According to r2SCAN, BaSr$_2$CaTe$_4$ (No. 10) has a formation enthalpy of -2.01 eV per atom. At the HSE06 level, ScWN$_3$ (No. 26) shows a calculated lowest direct bandgap of 2.889 eV.